{"formula": "cubic NbOsSb (niobium osmium antimonide)", "sg": "F-43m, No. 216", "case": "neutral Os vacancy, 24-atom supercell", "xc": "HSE06 hybrid DFT", "remark": "doubtful", "calculated maximum gap around the Fermi energy [eV]": 0.675, "net magnetic moment of the simulation cell (spin only) [μ_B]": 2, "maximum atom-resolved spin moment [μ_B]": 0.347}
{"formula": "monoclinic Ba2HfTe4 (barium hafnium telluride)", "sg": "P2_1/m, No. 11", "case": "neutral Hf vacancy, 28-atom supercell", "xc": "r2SCAN meta-GGA", "calculated maximum gap around the Fermi energy [eV]": 0.993, "calculated gap between the highest occupied and lowest unoccupied levels [eV]": 0.000}
{"formula": "hexagonal Sc4AlN3 (scandium aluminum nitride)", "sg": "P6_3/mmc, No. 194", "case": "Ga-for-Al substitution, Ga doping level: 25%", "xc": "BEEF-vdW", "mean density of states in a window of roughly ±0.4 eV centred on EF [states/eV per atom]": 0.260}
{"formula": "trigonal Ta2NbV2N5 (tantalum niobium vanadium nitride)", "sg": "P3m1, No. 156", "case": "Mo-for-vanadium substitution (site 1 of 2), site fraction 1/8", "xc": "r2SCAN+SOC", "mean density of states in a window of roughly ±0.4 eV centred on EF [states/eV per atom]": 0.109}
{"formula": "triclinic ZnHg2S3 (zinc mercury sulfide)", "sg": "P1, No. 1", "xc": "rVV10", "heat of formation [eV atom⁻¹]": -0.37}
{"formula": "trigonal Ta3Nb4C3N4", "sg": "P3m1, No. 156", "xc": "PBEsol+DMFT", "largest local d moment surviving at long times in the paramagnet [μ_B]": 0.119, "max. d-shell μ_inst [μ_B]": 1.630}
{"formula": "tetragonal CaYS2 (calcium yttrium sulfide)", "sg": "P4/mmm, No. 123", "case": "(110) surface plane, t_film = 8.3 Å", "xc": "HSE06 hybrid DFT", "remark": "doubtful", "E_vac − EF [eV]": 1.92}
{"formula": "rhombohedral ordered CdS0.8Se0.2", "sg": "R-3m, No. 166", "xc": "MACE-MPA-0 (machine-learned potential)", "min. optical phonon freq. at Γ (imag. as negative) [cm⁻¹]": 40.38}
{"formula": "orthorhombic La4GeP2", "sg": "Cmcm, No. 63", "xc": "r2SCAN meta-GGA", "calculated band-gap energy [eV]": 0.00}
{"formula": "monoclinic Li5AuO4 (lithium gold oxide)", "sg": "C2/m, No. 12", "case": "P-for-O substitution, site fraction 1/16", "xc": "DD-PBE0", "calculated maximum gap around the Fermi energy [eV]": 2.649, "calculated gap between the highest occupied and lowest unoccupied levels [eV]": 2.649, "net magnetic moment of the simulation cell (spin only) [μ_B]": 1, "maximum atom-resolved spin moment [μ_B]": 0.417}
{"formula": "orthorhombic Re-Mo-Au compound ReMoAu10", "sg": "Imm2, No. 44", "xc": "PET-OMat-S (machine-learned potential)", "mean atomic volume [Å3/atom]": 17.4}
{"formula": "orthorhombic Ca-Ir-In compound CaIrIn4", "sg": "Pmma, No. 51", "case": "(001) surface plane, t_film = 22.3 Å", "xc": "r2SCAN+SOC", "E_vac − EF [eV]": 3.45}